First-principles data

| compound | system | method | remark | result |
|---|---|---|---|---|
| interstitial H near the interface of HfO2/SiO2 on Si0.75Ge0.25(001) strained to Si | 0.5 Å into the Si0.75Ge0.25 from interface 4, the lower (001) face of Si0.75Ge0.25 against SiO2, bonded to 1 Si at charge +1, bonded to 1 Si at charge -1 | DFT-HSE06 | one site in one model; a metastable level; this method missed its lab check; includes rebonding | Franck–Condon (vertical) charge transition level, 0 → +1, above the Si₀.₇₅Ge₀.₂₅ valence band edge 0.21 eV; relaxation energy after the vertical transition from charge 0 to +1 0.44 eV; offset ΔQ of the potential energy minima in the configuration coordinate diagram, +1/0 11.1 amu^½ Å |
| H adatom on the mixed Al/Rh-terminated RhAl(110) surface | least tightly bound of 8 adsorbed H per cell (10.6 per nm²), on its energetically most favorable site, with the others kept on the surface | rev-vdW-DF2 | - | smallest of the three hydrogen vibration frequencies in the rigid-lattice approximation 416 1/cm; vibrational wavenumber of H in the frozen host (intermediate mode of three) 585 1/cm; frequency ν of the stiffest of the three localized H modes with the host held fixed 1763 1/cm |
| gas-phase dissociation GeF4(PMe3) → GeF4 + PMe3 | - | PBE0-D3(BJ)//ωB97X-D3(BJ) | not checked against measurements | bond cleavage energy at 0 K 0.95 eV |
| an isolated pair of neutral Mg and Kr atoms | lowest electronic state found, head-on collision, by centre-of-mass energy | scalar-relativistic Hartree-Fock | not checked against measurements | minimum approach distance at an energy of 1 eV 2.593 Å; minimum approach distance at an energy of 3 eV 2.073 Å; minimum approach distance at an energy of 10 eV 1.657 Å; minimum approach distance at an energy of 30 eV 1.329 Å; minimum approach distance at an energy of 100 eV 0.969 Å; minimum approach distance at an energy of 300 eV 0.710 Å |